Calculated properties

| compound | space group | case | functional | remark | log10 of the vacancy-to-host-atom ratio at which half of the carbon is trapped at 100 °C | log10 of the vacancy-to-host-atom ratio at which half of the carbon is trapped at 400 °C | log10 of the vacancy-to-host-atom ratio at which half of the carbon is trapped at 800 °C |
|---|---|---|---|---|---|---|---|
| RuTi | Pm-3m | C bound to the Ru vacancy | DFT-r2SCAN | not checked against measurements | -14.1 | -8.1 | -5.3 |
| IrO₂ (iridium oxide) | P4₂/mnm | C bound to the Ir vacancy | r2SCAN+rVV10 on rescaled r2SCAN geometries | not checked against measurements | -73.0 | -40.5 | -25.3 |
| NiSi | Pnma | C trapped at a vacancy of Si | DFT-r2SCAN | not checked against measurements | -21.0 | -11.9 | -7.6 |